DFT results

compound; space group; theory; CIELAB lightness L*; CIE 1976 a* coordinate; b* value; CIELAB chroma C*
Ti2Ni2GeSb; I-42d; r2SCAN; 76; 0.00; -2; 2